In2O3:Se (Ia-3, [Se] = 4.8×10²⁰ cm⁻³, 1.04% of O sites), non-SOC calculation, ordered array of neutral impurities, host at its undoped r2SCAN lattice constants by TASK on r2SCAN geometries (remark: not checked against measurements) → number of free carriers per dopant in the host's bands 0.00
C-doped GaAlAs2 (P-4m2, 1.4×10²¹ cm⁻³, 12.5% of Al sites substituted), ordered alloy, periodically repeated neutral dopants, lattice constants fixed at the undoped r2SCAN values, no SOC by TASK on r2SCAN geometries (remark: not checked against measurements; one dopant per cell can't show mixed charge states) → number of free carriers per dopant in the host's bands 0.00
2H-stacked MoTe2 (P63/mmc) in which hafnium substitutes for 4.17% of the molybdenum atoms (impurity density 5.4×10²⁰ cm⁻³), bulk vdW solid, neutral dopant array, undoped-host lattice parameters from r2SCAN+rVV10, site point group mm2, SOC off by TASK on r2SCAN+rVV10 geometries (remark: not checked against measurements; another form is close in energy, and other methods may prefer it; one dopant per cell can't show mixed charge states) → number of free carriers per dopant in the host's bands 0.00
4H-SiC (P63mc) doped with sulfur to 3.0×10²¹ cm⁻³ (6.25% of the silicon sites), neutral dopant in a periodic supercell, quasi-cubic site with 4 C neighbors, undoped r2SCAN lattice parameters, C_s site symmetry, without SOC by TASK on r2SCAN geometries (remark: not checked against measurements; one dopant per cell can't show mixed charge states) → number of free carriers per dopant in the host's bands 0.00
AlAs:Ge (F-43m, N_Ge = 6.8×10²⁰ cm⁻³, 3.12% of Al sites), non-SOC calculation, ordered array of neutral impurities, host at its undoped r2SCAN lattice constants by r2SCAN (remark: not checked against measurements; one dopant per cell can't show mixed charge states) → number of free carriers per dopant in the host's bands 0.00
cubic BN (F-43m) with Cd/(Cd+B) = 1.56% (1.3×10²¹ cm⁻³), non-SOC calculation, ordered array of neutral impurities, host at its undoped r2SCAN lattice constants by r2SCAN (remark: not checked against measurements; one dopant per cell can't show mixed charge states) → number of free carriers per dopant in the host's bands 0.00
R3m InGaZnO4 with Se substituted for 1.56% of the O atoms (7.7×10²⁰ cm⁻³), Ga–Zn layer-segregated crystal, periodically repeated neutral dopant, 3m-symmetric site next to 1 Ga and 3 Zn, fixed undoped r2SCAN cell, no spin–orbit coupling by LAK on r2SCAN geometries (remark: not checked against measurements; another form is close in energy, and other methods may prefer it) → number of free carriers per dopant in the host's bands 0.00
Si_P-doped InAlP2 (P-4m2) at 1.56% site fraction, 3.4×10²⁰ Si/cm³, ordered alloy, periodically repeated neutral dopants, lattice constants fixed at the undoped r2SCAN values, no SOC by LAK on r2SCAN geometries (remark: not checked against measurements; one dopant per cell can't show mixed charge states) → number of free carriers per dopant in the host's bands 0.00
Ce-doped rutile GeO2 (P42/mnm) with 6.25% of the Ge sites substituted (2.2×10²¹ cm⁻³), periodic array of neutral dopants, at the undoped r2SCAN lattice, site symmetry mmm, no spin-orbit coupling by r2SCAN (remark: not checked against measurements; another form is close in energy, and other methods may prefer it) → number of free carriers per dopant in the host's bands 0.00
anatase TiO2 (I41/amd) with Ce on 6.25% of the Ti sites (1.8×10²¹ cm⁻³), periodic array of neutral dopants, at the undoped r2SCAN lattice, no spin-orbit coupling by LAK on r2SCAN geometries (remark: not checked against measurements) → number of free carriers per dopant in the host's bands 0.00
Ge (Fd-3m) with Ti on 0.781% of the Ge sites (3.4×10²⁰ cm⁻³), periodic array of neutral dopants, at the undoped r2SCAN lattice, no spin-orbit coupling, conduction band edge taken at L by LAK on r2SCAN geometries (remark: not checked against measurements) → number of free carriers per dopant in the host's bands 0.00
4H-SiC (P63mc) doped with vanadium to 3.0×10²¹ cm⁻³ (6.25% of the silicon sites), periodic array of neutral dopants, site beside 4 C (quasi-cubic), at the undoped r2SCAN lattice, no spin-orbit coupling by LAK on r2SCAN geometries (remark: not checked against measurements; one dopant per cell can't show mixed charge states) → number of free carriers per dopant in the host's bands 0.00